Simulation summary

Calculations on the (110) surface of Ba5Bi2O2 (No. 12) (d_slab = 10.3 Å) with DFT (PBEsol) yield a surface energy per unit area of 0.39 J m⁻².

With MS2, we obtain for a slab model of the (100) surface of GeTe (~12 Å thick) a VBM depth below vacuum of 4.25 eV.

Calculations on Al3As2Sb (No. 186) with DFT (LDA) yield a hole effective mass (harmonic mean over directions) of 0.242 m_e.

With DFT (PBEsol), we obtain for Cs2BiF6 (No. 225) (remark: without LO-TO splitting) a highest phonon wavenumber at q = 0 (without LO–TO splitting) of 466 cm-1.